AlFeBaO4 (C2) by r2SCAN+U -> density 4.33 g/cm³, energy above competing phases 8 meV/atom
CrAlPr2O6 (R-3) by r2SCAN -> density 6.79 g/cm³, energy above competing phases 7 meV/atom
SnSc2C (P63/mmc) by r2SCAN -> density 5.01 g/cm³, energy above competing phases -36 meV/atom, states at Fermi level 0.42 per eV per atom
BaVP2O8 (C2/m) by r2SCAN+U -> density 3.86 g/cm³, energy above competing phases -43 meV/atom